At the r²SCAN level, hexagonal GeO2 shows a formation energy of -1.76 eV/atom. Measurements on GeO2 (P3221) find a formation enthalpy of -537.6 kJ/mol, or -1.857 eV/atom (hexagonal). According to PBEsol, a S dopant on an As site (site 2 of 2) in In3NAs2 (space group P3m1, trigonal) (25% S) has a lattice constant a of 4.026 Å, a lattice constant c of 10.07 Å, a mean distance from the doped site to its 4 nearest neighbours of 2.620 Å and a change in volume per atom of -0.256 %. At the SevenNet-0 (machine-learned potential) level, Te2GeO6 (space group P2_1/c, monoclinic) shows a formation energy of -1.28 eV/atom. At the PBE level, CdGePAs(11-20) surface (space group R3m, rhombohedral) (8.2 Å film) shows an ionization potential of 5.06 eV.